DFT results

According to DFT-r2SCAN, a Ga atom (bonded to 4 O; 2.93 Å from the defect) at an O vacancy (charge +2; the missing O was bonded to 2 Ga and 1 Zn; nearest metals Zn at 2.2 Å, Ga at 2.4 Å, Ga at 2.9 Å, Zn at 3.3 Å and Ga at 3.3 Å) in amorphous Ga-Zn oxide (Ga:Zn = 5:1) (remark: such values missed their lab check; a learned potential made the glass; includes a lasting rearrangement of the glass) has a ⁷¹Ga quadrupolar coupling constant C_Q of 25.9 MHz and a quadrupole asymmetry parameter η of 0.51. According to HSE06 on r2SCAN geometries, a Ga atom (bonded to 4 O at 1.78 to 1.86 Å) in amorphous In-Ga-Zn oxide (In:Ga:Zn = 1:4:1) (defect-free, quenched sample 7) (remark: such values missed their lab check; a learned potential made the glass) has a ⁷¹Ga quadrupolar coupling constant C_Q of 21.6 MHz. At the HSE06 on r2SCAN geometries level, a Ga atom (bonded to 4 O at 1.84 to 1.86 Å) in amorphous oxide of Ga and Zn in the atomic ratio 1:1 (defect-free, quenched sample 6) (remark: such values missed their lab check; a learned potential made the glass) shows a ⁷¹Ga quadrupolar coupling constant C_Q of 13.6 MHz. At the DFT-r2SCAN level, a Ga atom (bonded to 5 O; 2.73 Å from the defect) at interstitial H (charge -1; as a hydroxyl; nearest metals Ga at 2.3 Å, Ga at 2.7 Å, Ga at 2.7 Å, Ga at 2.7 Å and In at 2.8 Å) in amorphous oxide of In and Ga in the atomic ratio 1:5 (remark: such values missed their lab check; a learned potential made the glass; metals trap two of the electrons, and in HSE06 such forms are almost never as stable as charge +1; includes a lasting rearrangement of the glass) shows a ⁷¹Ga quadrupolar coupling constant C_Q of -13.3 MHz and a quadrupole asymmetry parameter η of 0.78.